Calculated properties

According to PBEsol+DMFT, Fe_Mn^{0} in FeMnTi2 [Fm-3m, No. 225] (supercell size: 32 atoms) has a largest lasting moment of a d shell in the paramagnet of 0.392 μB and a largest instantaneous moment of a d shell of 1.899 μB.
According to PBEsol+DMFT, a (10-10) slab of MnAgSe2 [P-3m1, No. 164] (6.5 Å thick film) has a largest lasting moment of a d shell in the paramagnet of 4.042 μB and a largest instantaneous moment of a d shell of 4.142 μB.
According to PBEsol+DMFT, Cu2Li2TeO6 [C2/m, No. 12] has a largest lasting moment of a d shell in the paramagnet of 0.872 μB and a largest instantaneous moment of a d shell of 0.945 μB.
According to PBEsol+DMFT, Fe_Ir in Ir3Cr [Pm-3m, No. 221] (site fraction 1/24) has a largest lasting moment of a d shell in the paramagnet of 1.334 μB and a largest instantaneous moment of a d shell of 2.348 μB.
At the PBEsol+DMFT level, PtFeMn6 [P4/mmm, No. 123] shows a largest lasting moment of a d shell in the paramagnet of 1.959 μB and a largest instantaneous moment of a d shell of 2.720 μB.
At the PBEsol+DMFT level, GaNi6Fe [P4/mmm, No. 123] shows a largest lasting moment of a d shell in the paramagnet of 2.479 μB and a largest instantaneous moment of a d shell of 2.726 μB.
According to PBEsol+DMFT, the (100) surface of LaNiAs2 [P4/nmm] (5.9 Å film) has a largest lasting moment of a d shell in the paramagnet of 0.117 μB, a largest instantaneous moment of a d shell of 1.018 μB and a mass enhancement of the quasiparticles of 1.212.
According to PBEsol+DMFT, a neutral Al interstitial in MnPt2Al4 [R-3m] (28-atom cell) has a largest lasting moment of a d shell in the paramagnet of 2.484 μB and a largest instantaneous moment of a d shell of 2.896 μB.
According to PBEsol+DMFT, Ir5Fe4V4 [I4/m, No. 87] has a largest lasting moment of a d shell in the paramagnet of 0.509 μB, a largest instantaneous moment of a d shell of 1.893 μB and a mass enhancement of the quasiparticles of 1.450.
According to PBEsol+DMFT, vanadium substituting for zirconium in a sheet of ZrS2 (25% V substitution) has a largest lasting moment of a d shell in the paramagnet of 1.060 μB and a largest instantaneous moment of a d shell of 1.868 μB.
According to PBEsol+DMFT, an ultrathin sheet of VCl3 [P-31m, No. 162] (layer count 2) has a largest lasting moment of a d shell in the paramagnet of 2.018 μB and a largest instantaneous moment of a d shell of 2.246 μB.
According to PBEsol+DMFT, RuAl2 [I4/mmm] has a largest lasting moment of a d shell in the paramagnet of 0.053 μB and a largest instantaneous moment of a d shell of 1.383 μB.
According to PBEsol+DMFT, S_Se (5-fold site) in MnLa4OSe6 [P63mc, No. 186] (site fraction 1/12) has a largest lasting moment of a d shell in the paramagnet of 4.767 μB and a largest instantaneous moment of a d shell of 4.793 μB.
According to PBEsol+DMFT, Mn_Ir in IrFe7 [P4/mmm, No. 123] (site fraction 1/4) has a largest lasting moment of a d shell in the paramagnet of 3.015 μB and a largest instantaneous moment of a d shell of 3.345 μB.
According to PBEsol+DMFT, L12 Al3Ti has a largest lasting moment of a d shell in the paramagnet of 0.175 μB and a largest instantaneous moment of a d shell of 1.656 μB.
According to PBEsol+DMFT, a (110)-oriented film of AlAu2Ti (around 9 angstroms thick, outermost aluminum swapped out for indium) has a largest lasting moment of a d shell in the paramagnet of 0.560 μB, a largest instantaneous moment of a d shell of 1.721 μB and a mass enhancement of the quasiparticles of 1.401.
According to PBEsol+DMFT, Ni_B in wurtzite BN (site fraction 1/36) has a largest lasting moment of a d shell in the paramagnet of 2.149 μB and a largest instantaneous moment of a d shell of 2.256 μB.
At the PBEsol+DMFT level, H_i^{0} in NbK2Cl6 [P-3m1, No. 164] (supercell size: 27 atoms) shows a largest lasting moment of a d shell in the paramagnet of 0.911 μB and a largest instantaneous moment of a d shell of 1.607 μB.
At the PBEsol+DMFT level, a (110) slab of ZnNi2Co [P4/mmm, No. 123] (7.1 Å thick film) shows a largest lasting moment of a d shell in the paramagnet of 1.704 μB and a largest instantaneous moment of a d shell of 1.891 μB.
According to PBEsol+DMFT, Pd_Al in FeSi-type AlPt (site fraction 1/16) has a largest lasting moment of a d shell in the paramagnet of 0.036 μB and a largest instantaneous moment of a d shell of 0.736 μB.
At the PBEsol+DMFT level, Ni3Ge2 [R-3m, No. 166] shows a largest lasting moment of a d shell in the paramagnet of 0.058 μB, a largest instantaneous moment of a d shell of 0.995 μB and a mass enhancement of the quasiparticles of 1.282.
According to PBEsol+DMFT, W5V2C2N5 [P3m1, No. 156] has a largest lasting moment of a d shell in the paramagnet of 0.126 μB and a largest instantaneous moment of a d shell of 1.716 μB.
At the PBEsol+DMFT level, a (11-20)-oriented film of FeCuSb (thickness: approx. 8 Å) shows a largest lasting moment of a d shell in the paramagnet of 2.681 μB and a largest instantaneous moment of a d shell of 2.830 μB.
At the PBEsol+DMFT level, a (100) slab of Ni2Pt3Co [C2/m, No. 12] (19.4 Å thick film) shows a largest lasting moment of a d shell in the paramagnet of 1.583 μB, a largest instantaneous moment of a d shell of 1.919 μB and a mass enhancement of the quasiparticles of 2.640.